{"formula": "2H-aluminum nitride", "case": "Pt at the Al position, charge +2, spin 1/2, about Cs symmetry, nucleus: N with 4 Al at 1.86 to 1.91 Å, 4.78 Å from the atom with the most spin, mean of 2 alike", "xc": "DD-PBE0 on HSE06 geometries", "¹⁴N Fermi contact hyperfine constant [MHz]": 2.57, "¹⁴N anisotropic hyperfine constant b (A∥ = a + 2b) [MHz]": 1.07, "e²Qq/h (¹⁴N) [MHz]": 0.06, "Voronoi spin population of the atom [electrons]": 0.019}